Calculated properties

| formula | space group | case | functional | result |
|---|---|---|---|---|
| RbLi2As | Fm-3m | - | HSE06 hybrid DFT | theoretical min. direct gap 2.107 eV; hole effective mass (harmonic mean over directions) 0.280 m_e |
| Rb4I3BrF4 | Amm2 | +1.5% uniaxial strain along [001], other dimensions held | CAM-B3LYP | theoretical min. direct gap 5.731 eV |
| Pb6SSe4Te | P3m1 | - | HSE06 hybrid DFT | theoretical min. direct gap 0.826 eV |
| MgCu2HfTe4 | I-42m | - | AK13 | theoretical min. direct gap 1.139 eV |
| CuAg2C3N3S3 | Cm | - | HSE12s | theoretical min. direct gap 3.727 eV |
| Sc3TaO7 | C2221 | - | TASK | theoretical min. direct gap 4.612 eV |
| BaSr2As2 | P-3m1 | - | HSE06 hybrid DFT | theoretical min. direct gap 2.152 eV |
| AgHg2AlTe4 | I-42m | at 1.5 GPa | r2SCAN meta-GGA | theoretical min. direct gap 0.612 eV |
| CsRbCaCl4 | I4mm | - | HSE06 hybrid DFT | theoretical min. direct gap 6.425 eV |
| La2TeSeH2 | P-6m2 | on the lattice of Lu2TeSeH2 | HSE06 hybrid DFT | theoretical min. direct gap 2.294 eV |
| Al2B3N5 | I-4m2 | at 10 GPa | WC | theoretical min. direct gap 3.221 eV |
| CdZnSeTe | P3m1 | -4.5% biaxial strain in the (0001) plane | r2SCAN meta-GGA | theoretical min. direct gap 0.398 eV |